[r²SCAN with HSE06 band edges] Hf3CeO8 (P-1, #2), point defect N(O), on the 2i (0.01, 0.48, 0.12) site: transition level ε(+3/+2) measured from the VBM = 1.37 eV, transition level ε(+3/+2) measured down from the CBM = 2.55 eV
[r²SCAN+rVV10 with HSE06 band edges] ScSiTe3 (P-31m), Si vacancy (remark: further charges may be stable): transition level ε(+2/+1) measured from the VBM = 0.25 eV, transition level ε(+2/+1) measured down from the CBM = 0.99 eV, transition level ε(+1/0) measured from the VBM = 0.47 eV, transition level ε(+1/0) measured down from the CBM = 0.77 eV, transition level ε(0/-2) measured from the VBM = 0.67 eV, transition level ε(0/-2) measured down from the CBM = 0.57 eV
[r²SCAN] Ta4AlGeC2 (P-6m2), (0001) surface, ending in Ge over Ta and, on the other side, ending in Ta over C, Ta and Al: surface energy averaged over both terminations = 2.16 J/m2, directionally averaged mean tensile surface stress f = 6.0 N/m
[HSE06] α-quartz SiO2 (P3221, #154), nearest-neighbor V(Si)–Li(i) pair (remark: the atom fills the vacancy; v_Si–Li_i(-3) may not be converged; v_Si(-4) may not be converged; the host may rearrange around Li_i(-1)): complex binding energy (n-type limit, E_F = E_c, > 0 is attractive) = 3.75 eV
[r²SCAN+rVV10 with HSE06 band edges] ZrCu2Te3 (C2/m, #12), point defect Zr(i) (remark: further charges may be stable): number of unpaired electrons in the +3 charge state = 1
[HSE06] RuRhSr2O6 (R-3, #148), (10-14) face, top layer a half layer of O, then a half layer of O and Sr2RhRuO2, from the bulk band edges: valence band maximum below the vacuum level = 6.22 eV
[r²SCAN] ekanite (ThCa2Si8O20), hole trapped by its own lattice distortion: polaron self-trapping energy = 1.07 eV, trap level above the valence band edge = 2.55 eV, energy cost of the lattice distortion = 1.48 eV, barrier height for site-to-site hopping = 0.51 eV
[r²SCAN] K2CuCl4·2H2O (P42/mnm, #136), (101) face, top layer H, then Cl, from the bulk band edges: valence band maximum below the vacuum level = 5.75 eV
[r²SCAN+rVV10] Al2TeSe2 (I41md, #109), (101) face, top layer Se, then Te and 2 Al and, on the other side, top layer Te, then Al: surface energy averaged over both terminations = 0.78 J/m2, directionally averaged mean tensile surface stress f = -0.1 N/m
[r²SCAN] C14 Be2Mo, (10-10) face, top layer 2 Be, then Mo2Be: work function Φ = 4.60 eV
[r²SCAN] BiAu2Er5 (I4/mcm, #140), (101) face, top layer Er, then Er and Er: work function Φ = 3.05 eV
[r²SCAN with HSE06 band edges] Ca2Hf7O16 (R-3), interstitial Hf: number of unpaired electrons in the +4 charge state = 0.00, number of unpaired electrons in the +3 charge state = 1, number of unpaired electrons in the +2 charge state = 0.00, number of unpaired electrons in the +1 charge state = 1
[r²SCAN] W2Ag2O7 (P-1, #2), (100) face, top layer O, then O and O: specific surface energy = 0.48 J/m2
[r²SCAN with HSE06 band edges] Hf3SiO8 (I-42m, #121), point defect V(O), on the 8i (0.2, 0.2, 0.42) site: emission FWHM at 300 K for hole capture in charge state -1 = 0.59 eV
[r²SCAN] chalcopyrite ZnGeN2, (110) face, top layer N, then ZnGe, from the bulk band edges: valence band maximum below the vacuum level = 6.18 eV
[r²SCAN with HSE06 band edges] GeS2 (I-42d, #122), point defect As(Ge): PL FWHM (300 K, electron capture, initial charge +1) = 0.51 eV
[r²SCAN] BiAg2SbS4 (Imma, #74): volume = 21.8 A^3/atom
[r²SCAN+U on a learned potential's paths] Y2Mn2O7 (Fd-3m), Y migration by the interstitial mechanism, charge: 3, path: the easiest: diffusion barrier = 4.72 eV
[r²SCAN+rVV10 with HSE06 band edges] VOF3 (P21/c, #14), point defect S(F), Wyckoff 4e, x = 0.15, y = 0.64, z = 0.05: transition level ε(+3/+2) measured from the VBM = 2.15 eV, transition level ε(+3/+2) measured down from the CBM = 3.25 eV, transition level ε(0/-1) measured from the VBM = 4.96 eV, transition level ε(0/-1) measured down from the CBM = 0.44 eV
[DD-RSH-CAM] hexagonal BN, point defect K(B): zero-phonon line energy E_ZPL for capture of an electron by the defect with charge 0 = 3.66 eV, lattice relaxation energy for electron capture by the 0 charge state = 1.04 eV, PL peak position for radiative electron capture by the 0 charge state = 2.61 eV, PL FWHM (300 K, electron capture, initial charge 0) = 0.79 eV
[r²SCAN] (LaxGd1−x)2O3 (x = 0.625) (Ia-3, #206), random solid solution: energy of mixing = 12.3 meV atom⁻¹, interaction parameter of mixing Ω_mix = 0.131 eV per shared site, mass per unit volume = 6.49 g cm⁻³, departure of the cell volume from Vegard's law (positive if larger) = -0.1 %
[r²SCAN+rVV10] CrGeTe3 (R-3), Cr and Ge on each other's sites, charge: 0: E_f (close antisite pair) = 1.95 eV
[r²SCAN+rVV10 with HSE06 band edges] ordered Mg0.5Cd0.5Te0.25Se0.75 (C2, #5), point defect F(Se), 4c (0.25, 0.24, 0.26): zero-phonon transition energy for hole capture by the q = -1 defect = 1.42 eV, relaxation energy E_rel (hole capture, initial charge -1) = 0.52 eV, mean phonon energy ħω for hole capture at q = -1 = 17 meV, Huang–Rhys factor S (lower bound, hole capture, q = -1) = 29.7, classical activation barrier to radiationless hole capture at a centre of charge -1 = 0.40 eV, PL peak position for radiative hole capture by the -1 charge state = 0.91 eV
[r²SCAN] ordered Hg0.5Cd0.25Zn0.25S (I-42m, #121), (110) face, top layer S, then 2 Hg, from the bulk band edges: valence band maximum below the vacuum level = 6.15 eV
[r²SCAN+rVV10 with HSE06 band edges] HgCuSeBr (Pmma, #51), point defect H(i): emission FWHM at 300 K for hole capture in charge state -1 = 0.26 eV
[r²SCAN+rVV10 with HSE06 band edges] ordered Hg0.5Zn0.5Se (Pna21, #33), point defect V(Hg) (remark: further charges may be stable): number of unpaired electrons in the +2 charge state = 0.00, number of unpaired electrons in the 0 charge state = 0.00, number of unpaired electrons in the -1 charge state = 1, number of unpaired electrons in the -2 charge state = 0.00
[r²SCAN] Cu2Li2TeO6 (C2/m, #12), (110) face, top layer O, then Cu: Δz of surface O (positive away from the slab center) = -0.08 Å
[r²SCAN] AlTi2C MAX phase, (10-11) face, top layer Al, then Ti: work function Φ = 4.02 eV
[r²SCAN+U] SrCoAsO5H (P212121, #19), (110) face, top layer O, then O, Sr and AsO2, from the bulk band edges: valence band maximum below the vacuum level = 6.33 eV
[r²SCAN with HSE06 band edges] NaPrSe2O8 (P-1, #2), point defect V(Pr), assuming phase equilibrium with the bulk decomposition products: energy of defect formation with the Fermi level at the gap centre = 2.76 eV
[HSE06] GaAgTeS (Cc, #9), (010) face, top layer GaS, then Te, from the bulk band edges: valence band maximum below the vacuum level = 5.83 eV
[r²SCAN+U+rVV10] TiOI (Pmmn, #59): calculated minimum direct band gap = 1.08 eV, bandgap calculated with spin–orbit coupling (SOC) = 0.86 eV